Simulation summary

Formula; Case; Functional; Result
first intermediate in the aqueous cleavage of the In-O bond of In(OH)2(H2O)-OIn(OH)2(H2O) (a cluster model of In2O3) by acetic acid; "3 further explicit waters, etchant at 1 mol/L, a path on which the metal first binds the new group; at this point: with the bond whole and a new group other than water on the metal"; ωB97M-V/SMD//B3LYP-D4; "In–O(leaving group) Wiberg bond index 0.35; IAO net charge q(In) of the central atom 1.55 e; IAO atomic charge on the departing O atom -0.90 e"
second intermediate formed when HF with H3O⁺ cleaves the In-O bond of In(OH)2(H2O)-OIn(OH)2(H2O) (cluster model of In2O3) in water; "3 further explicit waters, etchant at 1 mol/L, its parts already together, a path on which the metal first binds the new group; at this point: with the bond whole and a new group other than water on the metal"; ωB97M-V/SMD//B3LYP-D4; "In–O(leaving group) Wiberg bond index 0.17; IAO net charge q(In) of the central atom 1.61 e; IAO atomic charge on the departing O atom -0.69 e; Wiberg index of the In–F bond just formed 0.44"